Simulation summary

- IrCuB (Fdd2), (010) surface, 9.9 Å film: DFT-HSE06 density of states within about 0.2 eV of the Fermi level 0.202 states/eV per atom
- RaMnSbF (P4/nmm), (101) surface, 8.2 Å film: DFT-PBEsol (remark: not the ground state) density of states within about 0.2 eV of the Fermi level 0.508 states/eV per atom, spin polarisation near the Fermi level 17.02 %, largest spin moment on one atom 3.613 μB
- monoclinic Ca5MnP4 (Cm): DFT-HSE06 (remark: not the ground state) calculated band gap 1.5 eV
- monoclinic CsTiTe2 (C2/c), neutral Vac_Ti center, 32 atoms per supercell, pure elements as reference: DFT-PBEsol formation energy 1.8 eV
- InGa5AlSb7 (P1), middle pair: mBEEF (remark: doubtful: it includes the strain energy of another functional's geometry) interaction energy of the pair (negative for attraction) -0.051 eV
- rhombohedral Ba2LaTaO6 (R-3), Hf_Ba center, 1 out of 8: vdW-DF2 substitution energy 4.1 eV
- Ag2In (P-62m), Cd substituting for In (site 1 of 2), 16.7% Cd: DFT-HSE06 (remark: doubtful: the k-mesh, or the interpolation on it, may be too coarse) density of states within about 0.4 eV of the Fermi level 0.198 states/eV per atom
- monoclinic Mn2Fe2Co (Cm): HISS density of states within about 0.4 eV of the Fermi level 0.626 states/eV per atom
- monoclinic Sc8PdCu2 (C2/m): DFT (LDA) density of states within about 0.4 eV of the Fermi level 1.059 states/eV per atom
- rhombohedral Sc2In2S (R-3m), (11-20) facet, film 5.2 angstroms in thickness: EV93 work function 3.2 eV
- tetragonal TiMnSb (P4/nmm), (100) facet, film 4.1 angstroms in thickness: DFT-PBEsol surface energy 1.7 J/m²
- orthorhombic Mg6Pd2AlGa (Pmm2): DFT-HSE06 (remark: doubtful: it includes the strain energy of another functional's geometry) formation energy -0.4 eV per atom